PBEsol ΔSCF on HSE06 geometries run on amorphous Al2O3 with an amorphous HfO2 overlayer, Hf atom (bonded to 7 O at 1.99 to 2.43 Å; 2.7 Å from the defect's centre; 1.0 Å into the amorphous HfO2 from the interface) at interstitial H (charge +1; 0.7 Å into the amorphous HfO2 from the interface) in a stack (remark: atoms' shifts narrowly missed their lab check; one small model of the interface; includes a wider rearrangement of the stack; the frozen core made Hf's shifts 21% too large in test molecules) finished: Hf 4f binding energy shift relative to the average inside the defect-free amorphous HfO2 = 0.64 eV, Hf 4f binding energy shift due to initial-state effects, relative to the line averaged over the interior of the amorphous HfO2 before the defect is introduced = 0.56 eV, Hf 4f final-state shift, referenced to the mean peak position in the interior of the pristine amorphous HfO2 = 0.08 eV
r²SCAN with half a core hole run on a-InZnO (In:Zn = 1:1), O atom (of a hydroxyl; neighbours Zn at 2.06 Å (which has 5 O), Zn at 2.14 Å (6 O), In at 2.18 Å (6 O); H at 0.972 Å; 0.97 Å from the defect) at interstitial H (charge +1; as a hydroxyl; nearest metals Zn at 2.5 Å, Zn at 2.5 Å, Zn at 2.5 Å, In at 2.7 Å and In at 2.8 Å), smeared by 1 eV, energy axis anchored to the peak position measured for ZnO (remark: such values missed their lab check; a learned potential made the glass; includes a lasting rearrangement of the glass) finished: oxygen K-edge XAS onset (0.25 Mb cross-section threshold) = 533.62 eV, center of mass of the O K-edge XAS spectrum between 528 and 548 eV = 540.13 eV, O K-edge NEXAFS peak position (1st of 2) = 536.8 eV, energy position of oxygen K-edge XANES peak 2 of 2 = 539.7 eV
CCSD(T)//ωB97X-D3(BJ) run on gas-phase dissociation Sc(OH)(OEt)2 → Sc(OH)(OEt) + OEt (remark: not checked against measurements; a structure keeps a stray imaginary mode) finished: dissociation energy at 0 K = 5.06 eV
HSE06 ΔSCF on r²SCAN+rVV10 geometries run on germanium (100) surface (2×1) whose dimers each carry one hydrogen atom and one SH group, with all the groups on the same side of the row, Mo atom (in ClMoO2; bonded to 2 O and Cl, and to S of the surface) of the adsorbed product of the step S-H* + MoO2Cl2 → S-MoO2Cl* + HCl, surface coverage 0.78 nm⁻² (remark: not checked against measurements; the product may have lower forms; less sure, as electrons probably drifted into a level that the hole pulls down; less sure for a transition metal in a compound) finished: chemical shift of the molybdenum 3d5/2 binding energy relative to Mo with 2 O and 2 Cl neighbours in MoO2Cl2 vapour = -3.55 eV
ωB97X-D3(BJ) run on the product complex of the gas-phase ligand exchange Ru(CH3)F4 + Al(CH3)3 → Ru(CH3)2F3 + Al(CH3)2F, quartet finished: r_Ru–F (bond cleaved in the reaction) = 2.50 Å, Mayer bond index of the Ru-F bond that the reaction cleaves = 0.11, r_Al–C (bond cleaved in the reaction) = 4.71 Å, Mayer bond index of the Al-C bond that the reaction cleaves = 0.00, Ru–C distance (bond formed in the reaction) = 2.01 Å, MBO of the Ru–C bond that forms in the reaction = 1.10
TASK run on O at an interstitial site near the interface between (001)-oriented bixbyite In2O3 and an amorphous Al2O3 overlayer, 2.7 Å inside amorphous Al2O3 from interface 2, 1×Al + 1×In + 1×O bonding in charge state +2, 2×Al + 2×In in charge state -2 (remark: one site in one model; includes a wider rearrangement of the stack; the defect moves or rebonds away from this site; not converged with the cell's size; its depth differs with its charge; the same calculation in HSE06 missed its lab check) finished: U_eff = E(q+1) + E(q−1) − 2E(q) at q = -1 = 1.02 eV
r2SCAN run on cubic GaAs (F-43m), Sb_As at the As core of the 30° Shockley partial dislocation, Burgers vector 1/6⟨112⟩, line along ⟨110⟩, glide plane (111), core structure: glide set, with its core atoms paired along the line, one defect per 16.0 Å of line finished: nearest-neighbor distance of Sb at the dislocation core, charge state 0 = 2.57 Å, Löwdin Q(Sb), core site, charge state 0 = 0.33 e, core-centre distance of the minimum-energy site, charge 0 = 1.0 Å, excess Voronoi volume, in the undecorated dislocation core, of the lowest-energy site for defect charge 0 = 5.3 %
r2SCAN run on Al grain-boundary diffusion in the (10-13)[1-210] symmetric tilt GB of HCP Ru (remark: this method missed its lab check) finished: migration energy of the Al–vacancy pair on Ru sites along [1-210] = 1.16 eV, migration energy of the Al–vacancy pair on Ru sites along [30-3-2] = 2.80 eV